Calculated properties

the reaction Ru(cyclo[C(CH2CH2)CHCHCHCH])(EtCp)* → Ru(EtCp)* + cyclo[C(CH2CH2)CHCHCHCH]* on Al/Ru-terminated RuAl(110) / harmonic transition-state theory on RPBE//rev-vdW-DF2 / lg(k_rev/s⁻¹) at 300 °C, site-normalised, unit coverages: 0.4